## reaction Ru(chd)(CO)* → Ru(CO)* + chd* on Ru(10-15), chd: 1,3-cyclohexadiene
harmonic transition-state theory on RPBE//rev-vdW-DF2 results
log10 of the forward rate coefficient in s⁻¹ at 200 °C: 7.7
log10 of the forward rate coefficient in s⁻¹ at 300 °C: 8.8
log10 of the forward rate coefficient in s⁻¹ at 400 °C: 9.6
lg(k_rev/s⁻¹) at 300 °C, site-normalised, unit coverages: 3.9

## the gas-phase dissociative ionization e⁻ + Ru(CO)(CNMe) → Ru(CNMe) + CO⁺ + 2 e⁻, CNMe: methyl isocyanide
ωB97M-V//ωB97X-D3(BJ) results
remark: not checked against measurements; a ground state's spin is unsure
thermochemical reaction threshold ΔE(0 K): 15.89 eV

## gas-phase dissociative ionization e⁻ + MoCpF → MoF + Cp⁺ + 2 e⁻
B2GP-PLYP-D3(BJ)//ωB97X-D3(BJ) results
remark: not checked against measurements
thermochemical reaction threshold ΔE(0 K): 12.46 eV

## the reaction N2* → 2 N* on Si-terminated TaSi2(10-12)
harmonic transition-state theory on optB88-vdW//rev-vdW-DF2 results
remark: the same calculation in rev-vdW-DF2 missed its lab check on barriers
log10 of the forward rate coefficient in s⁻¹ at 200 °C: 2.4
log10 of the forward rate coefficient in s⁻¹ at 300 °C: 4.0
log10 of the forward rate coefficient in s⁻¹ at 400 °C: 5.1
log10 of the reaction probability per gas-surface collision at 300 °C: -8.5

## Σ9 (221)[1-10] symmetric tilt grain boundary in bcc Nb
PBEsol + Landauer transport results
remark: the same calculation in r2SCAN missed its lab check
areal resistance: 0.513 fΩ m²
average reflection probability R: 49.3 %
specific Landauer conductance (per unit area): 0.9600 ×10¹⁵ S/m²

## surface reaction SiClF(ads) → SiF(ads) + Cl(ads) on C49-TiSi2(021) with Si termination (lattice parameters a < c < b)
harmonic transition-state theory on rev-vdW-DF2 results
remark: this method missed its lab check on barriers
log10 of the forward rate coefficient in s⁻¹ at 200 °C: 7.2
log10 of the forward rate coefficient in s⁻¹ at 300 °C: 8.1
log10 of the forward rate coefficient in s⁻¹ at 400 °C: 8.8
lg(k_rev/s⁻¹) at 300 °C, site-normalised, unit coverages: 3.1

## third transition state in the aqueous oxidation of the Ge-H bond of GeF3-H by HO2⁻, 3 further explicit waters, etchant at 1 mol/L, multistep oxidation; at this point: Ge-O forms
ωB97M-V/SMD//B3LYP-D4 results
Wiberg index of the scissile Ge–H bond to the leaving group: 0.85
charge of the central Ge in Knizia's intrinsic atomic orbital scheme: 1.56 e
leaving H atom charge (IAO): -0.14 e
Wiberg index of the developing Ge···O bond: 0.06

## hydroxylated m-HfO2(-111) with terminal and bridging OH coverages of 2.3 and 2.3 nm⁻², Si atom (bonded to 2 H and 2 N, and to O of the surface) of intact adsorbed SiH2(NHtBu)2, coverage 0.76 per nm²
HSE06 ΔSCF on r²SCAN+rVV10 geometries results
remark: not checked against measurements
core-level Si 2p3/2 binding-energy shift (relative to Si bonded to 2 H and 2 N in gaseous SiH2(NHtBu)2): -0.40 eV